DFT results

With GW (G₀W₀@PBE), we obtain for tetragonal NaLiCl$_2$ [P4/mmm] ((001) in-plane biaxial strain of -4.5%) a calculated band gap of 8.46 eV.
With HSE06@PBE, we obtain for InGaAl2O6 [R3] (-2% uniaxial strain along [0001]) a calculated band gap of 5.01 eV.
With LAK, we obtain for tetragonal Pt$_6$GaPb [P4/mmm] a calculated band gap of 0.00 eV.
Calculations on V2CGe [P63/mmc] (on the lattice of Cr2CGe) with PBEsol yield a calculated band gap of 0.00 eV. In experiments on unstrained V2CGe (MAX phase, P63/mmc), the band gap is 0 eV (a metal, no gap).